First-principles data

Task: estimate the DD-r2SCAN result for the carbon-vacancy pair (C_O–v_O) in monoclinic HfO2 in P21/c (on the O site with 4 Hf neighbours at a mean 2.20 Å and the O site with 3 Hf neighbours at a mean 2.08 Å, net spin 1 μB at charge -1 and 0 μB at charge -2, in a metastable form at charge -2).
Answer: transition level above valence band (-1/-2) 5.50 eV and transition level below conduction band (-1/-2) 1.08 eV

Q: What does DD-RSH-CAM give for rhodium incorporated on the aluminum sublattice (Rh_Al) in ordered Ga0.875Al0.125As in F-43m (an ordered alloy) (remark: spin-orbit coupling matters here, and is left out; less sure for a partly filled d or f shell; a charge may not be stable)?
A: The transition level above valence band (-1/-2) is 1.51 eV and the transition level below conduction band (-1/-2) is 0.20 eV.

Task: estimate the DD-RSH-CAM result for a ruthenium interstitial (Ru_i) in zircon (ZrSiO4) (remark: a lower state may be missing; less sure for a partly filled d or f shell; this method missed its lab check).
Answer: transition level above valence band (+1/0) 5.53 eV, transition level below conduction band (+1/0) 2.47 eV, transition level above valence band (0/-2) 6.30 eV and transition level below conduction band (0/-2) 1.70 eV

Task: estimate the DD-RSH-CAM result for rhodium incorporated on the germanium sublattice (Rh_Ge) in ordered GeSe0.25S0.75 in P-1 (an ordered alloy, on the 2i site with 2 S + 1 Se neighbours at a mean 2.48 Å) (remark: a lower state may be missing; less sure for a partly filled d or f shell).
Answer: transition level above valence band (+1/0) 0.29 eV, transition level below conduction band (+1/0) 1.29 eV, transition level above valence band (0/-1) 0.82 eV and transition level below conduction band (0/-1) 0.75 eV

Q: What does HSE06 give for interstitial Mn in 2H-MoTe2 in P63/mmc (remark: a lower state may be missing; less sure for a partly filled d or f shell; this method missed its lab check)?
A: The transition level above valence band (+1/0) is 0.44 eV, the transition level below conduction band (+1/0) is 0.77 eV, the transition level above valence band (0/-1) is 1.04 eV and the transition level below conduction band (0/-1) is 0.16 eV.

Q: What does HSE06 give for titanium incorporated on the carbon sublattice (Ti_C) in Si2CN4 in Aea2 (remark: less sure for a partly filled d or f shell; the host's gap may be too narrow; this method missed its lab check)?
A: The transition level above valence band (+1/0) is 1.50 eV and the transition level below conduction band (+1/0) is 4.28 eV.

Task: estimate the r2SCAN result for interstitial Co in amorphous SrTiO3 (mean over cells' lowest sites) (remark: not checked against measurements; a learned potential made the glass).
Answer: transition level above valence band (+3/+2) 0.82 eV, transition level above valence band (+2/+1) 2.41 eV and transition level above valence band (+1/0) 3.25 eV

Task: estimate the r2SCAN+rVV10 with HSE06 band edges result for barium incorporated on the hafnium sublattice (Ba_Hf) in 1T-HfS2 (remark: not converged with the cell's size; a lower state may be missing; a charge may not be stable).
Answer: transition level above valence band (0/-1) 1.47 eV and transition level below conduction band (0/-1) 0.39 eV

Q: What does r2SCAN give for the carbon-hydrogen pair (C_O–H_i) in ordered Hf0.5Zr0.5O2 in Pc (on the O site with 2 Hf + 1 Zr neighbours at a mean 2.11 Å, net spin 1 μB at charge +2 and 0 μB at charge +1, in a metastable form at charge +1) (remark: it has rearranged away from the named sites; one charge is never the lowest (negative U); this method missed its lab check)?
A: The transition level above valence band (+2/+1) is 1.63 eV and the transition level below conduction band (+2/+1) is 2.83 eV.

Task: estimate the HSE06 result for an iron interstitial (Fe_i) in ordered Mg0.5Zn0.5Se in P-4m2 (an ordered alloy) (remark: a lower state may be missing; less sure for a partly filled d or f shell; the host's gap may be too narrow; this method missed its lab check).
Answer: transition level above valence band (+2/+1) 1.39 eV and transition level below conduction band (+2/+1) 1.55 eV

Task: estimate the DD-r2SCAN result for the oxygen-zirconium pair (O_N–Zr_Al) in wurtzite AlN in P63mc (in its lowest form at each charge) (remark: the spin is unsure; not checked against measurements).
Answer: transition level above valence band (0/-1) 5.38 eV, pressure coefficient of the transition level's height above the valence band (0/-1) 28 meV/GPa and pressure coefficient of the transition level's depth below the conduction band (0/-1) 16 meV/GPa

Task: estimate the r2SCAN result for a vacancy of O in rutile GeO2 in P42/mnm (net spin 0 μB at charge +2 and 1 μB at charge +1) (remark: one charge is never the lowest (negative U); this method missed its lab check).
Answer: transition level above valence band (+2/+1) 1.71 eV and transition level below conduction band (+2/+1) 0.80 eV

Task: estimate the r2SCAN result for the nitrogen-vacancy pair (N_O–v_Ga) in monoclinic Ga2O3 (on the Ga site with 4 O neighbours at a mean 1.84 Å and the O site with 3 Ga neighbours at a mean 1.87 Å, net spin 2 μB at charge 0 and 1 μB at charge -1) (remark: one charge is never the lowest (negative U); this method missed its lab check).
Answer: transition level above valence band (0/-1) 2.02 eV and transition level below conduction band (0/-1) 1.01 eV

Task: estimate the r2SCAN+rVV10 on r2SCAN geometries result for an extra tin atom in H-free silicon oxycarbide glass containing 9% C (mean over cells' lowest sites) (remark: not checked against measurements; the glass is a bond-switching model).
Answer: transition level above valence band (+2/0) 2.04 eV

Q: What does HSE06 give for a silicon interstitial (Si_i) in luzonite Ga0.75Al0.25As (an ordered alloy) (remark: a charge may not be stable; a lower state may be missing; this method missed its lab check)?
A: The transition level above valence band (0/-2) is 1.62 eV and the transition level below conduction band (0/-2) is 0.05 eV.

Q: What does HSE06 give for the lithium-hydrogen pair (Li_Ga–H_i) in wurtzite GaN in P63mc (in its lowest form at each charge) (remark: not checked against measurements)?
A: The transition level above valence band (0/-1) is 0.59 eV, the pressure coefficient of the transition level's height above the valence band (0/-1) is -7 meV/GPa and the pressure coefficient of the transition level's depth below the conduction band (0/-1) is 46 meV/GPa.

Q: What does HSE06 give for the vacancy-fluorine pair (v_Si–F_i) in 4H-SiC in P63mc (in its lowest form at each charge) (remark: the spin is unsure; not checked against measurements)?
A: The transition level above valence band (0/-1) is 1.84 eV, the pressure coefficient of the transition level's height above the valence band (0/-1) is -2 meV/GPa and the pressure coefficient of the transition level's depth below the conduction band (0/-1) is 4 meV/GPa.

Q: What does HSEsol give for the lanthanum-yttrium pair (La_Hf–Y_Hf) in HfSiO4 in I41/amd (in its lowest form at each charge) (remark: not checked against measurements)?
A: The transition level above valence band (+1/0) is 0.23 eV, the pressure coefficient of the transition level's height above the valence band (+1/0) is -2 meV/GPa and the pressure coefficient of the transition level's depth below the conduction band (+1/0) is 25 meV/GPa.

Q: What does DD-r2SCAN give for the fluorine-zinc pair (F_O–Zn_In) in bixbyite In2O3 in Ia-3 (in its lowest form at each charge) (remark: not checked against measurements)?
A: The transition level above valence band (+1/0) is 0.96 eV, the pressure coefficient of the transition level's height above the valence band (+1/0) is -2 meV/GPa and the pressure coefficient of the transition level's depth below the conduction band (+1/0) is 37 meV/GPa.

Q: What does HSE06 give for an arsenic interstitial (As_i) in ordered Ga0.25Al0.75P in P-43m (an ordered alloy) (remark: a lower state may be missing; this method missed its lab check)?
A: The transition level above valence band (+1/-1) is 1.53 eV and the transition level below conduction band (+1/-1) is 0.78 eV.

Task: estimate the r2SCAN result for scandium incorporated on the silicon sublattice (Sc_Si) in sinoite (Si2N2O) (in its lowest form at each charge) (remark: not checked against measurements).
Answer: transition level above valence band (0/-1) 0.33 eV, pressure coefficient of the transition level's height above the valence band (0/-1) 15 meV/GPa and pressure coefficient of the transition level's depth below the conduction band (0/-1) 51 meV/GPa

Q: What does DD-r2SCAN give for the lithium-scandium pair (Li_Mg–Sc_Mg) in MgO in Fm-3m (in its lowest form at each charge) (remark: not checked against measurements)?
A: The transition level above valence band (+1/0) is 1.03 eV, the pressure coefficient of the transition level's height above the valence band (+1/0) is -12 meV/GPa and the pressure coefficient of the transition level's depth below the conduction band (+1/0) is 77 meV/GPa.

When Ge (Fd-3m) is measured, the defect level above the valence band is 0.035 eV (for Ag, donor, substitutional, DLTS).
Q: What does HSE06 give for a silver substitutional (Ag_Ge) in diamond-cubic Ge (in its lowest form at each charge) (remark: the spin is unsure; one charge would lose its carrier to a band)?
A: The transition level above valence band (+1/0) is -0.02 eV, the pressure coefficient of the transition level's height above the valence band (+1/0) is 7 meV/GPa and the pressure coefficient of the transition level's depth below the conduction band (+1/0) is 44 meV/GPa.

Q: What does r2SCAN with HSE06 band edges give for tantalum incorporated on the aluminum sublattice (Ta_Al) in ordered In0.5Al0.5P in P-4m2 (remark: spin-orbit coupling matters here, and is left out; less sure for a partly filled d or f shell; a charge may not be stable)?
A: The transition level above valence band (0/-1) is 2.24 eV and the transition level below conduction band (0/-1) is 0.03 eV.

Q: What does r2SCAN give for the nitrogen-hydrogen pair (N_O–H_i) in rhombohedral perovskite LaAlO3 (in its lowest form at each charge) (remark: the pair may not be bound; not checked against measurements)?
A: The transition level above valence band (0/-2) is 4.28 eV.

Q: What does HSE06 give for germanium incorporated on the zinc sublattice (Ge_Zn) in cubic ZnTe (net spin 1 μB at charge +1 and 0 μB at charge 0)?
A: The transition level above valence band (+1/0) is 0.84 eV and the transition level below conduction band (+1/0) is 1.40 eV.

Task: estimate the HISS result for sodium incorporated on the calcium sublattice (Na_Ca) in cubic CaF2 (net spin 1 μB at charge 0 and 0 μB at charge -1) (remark: this method missed its lab check).
Answer: transition level above valence band (0/-1) 1.73 eV and transition level below conduction band (0/-1) 8.87 eV

Task: estimate the DD-RSH-CAM result for Br on O's site in YAG (Y3Al5O12) in Ia-3d (remark: a lower state may be missing; a charge may not be stable; the carriers may be the host's own; the host's gap may be too wide; this method missed its lab check).
Answer: transition level above valence band (0/-1) 7.32 eV and transition level below conduction band (0/-1) 0.76 eV

Q: What does HSE06 give for interstitial O in amorphous In-Ga-Zn-O with an In:Ga:Zn atomic ratio of 1:1:2 (at a site where it rests at charge 0 as a peroxide ion, with O bonded to Ga at 1.89 Å, Ga at 1.97 Å, and O bonded to Zn at 2.10 Å, In at 2.14 Å) (remark: a learned potential made the glass; not checked against measurements, and a related check on crystals missed; one site in one model; includes a lasting rearrangement of the glass)?
A: The transition level above valence band (0/-2) is 1.32 eV.

Q: What does HSE06 give for Ge on Zr's site in PbZrO3 in Pbam (remark: a charge may not be stable; the carriers may be the host's own; the host's gap is unsure)?
A: The transition level above valence band (+4/+3) is 0.23 eV and the transition level below conduction band (+4/+3) is 3.69 eV.

Q: What does r2SCAN with HSE06 band edges give for cadmium incorporated on the boron sublattice (Cd_B) in c-BP (remark: not converged with the cell's size; this method missed its lab check)?
A: The transition level above valence band (+1/0) is 0.42 eV, the transition level below conduction band (+1/0) is 1.54 eV, the transition level above valence band (0/-1) is 0.93 eV and the transition level below conduction band (0/-1) is 1.03 eV.

Task: estimate the HISS result for W on Ti's site in rutile TiO2 in P42/mnm (net spin 1 μB at charge +1 and 2 μB at charge 0) (remark: depends on the cell's size; this method missed its lab check).
Answer: transition level above valence band (+1/0) 3.38 eV and transition level below conduction band (+1/0) 0.78 eV